DFT results

CdMgHg2S3Se (space group Pm, No. 6); WC (remark: doubtful: it includes the strain energy of another functional's geometry); mixing energy relative to CdHg3S3Se and CdMg3S3Se in the Amm2 structure: 7.688 meV/atom